Within r2SCAN, CaIr2B2(010) (Fddd, #70) (outermost layer B, subsurface CaIr2) is found to have a work function of 4.46 eV.
A dilute solid solution of scandium in Ca2RhCu3 (R-3m, #166) was studied in r2SCAN (remark: it replaces Ca), where its heat of solution at saturation equals 0.70 eV and its change of volume equals -5.4 Å³ per solute atom.
Within HSE06, a random alloy of Ba3V1.5P0.5O8 (R-3m) is found to have a calculated band gap with spin-orbit coupling of 5.31 eV, a calculated least direct gap of 5.51 eV and a calculated gap bowing of 3.50 eV.
orthorhombic KCdF3(010) (outermost layer F, subsurface Cd, from the bulk band edges) was studied in r2SCAN, where its ionization energy equals 6.94 eV.